Computed values

According to PBEsol on HSE06 geometries, the Sr_La-V_O associate in hexagonal lanthanum oxide [P-3m1, #164] (charge 0, spin 1/2, on the O site with 6 La at a mean 2.73 Å, about Cs symmetry, nucleus: La with 7 O at 2.36 to 2.72 Å, 6.18 Å from the atom with the most spin) (remark: the isotropic part lacks core polarization) has a ¹³⁹La isotropic hyperfine coupling constant of 14.5 MHz and a lanthanum-139 axial hyperfine parameter b (with A∥ = a + 2b) of 0.19 MHz.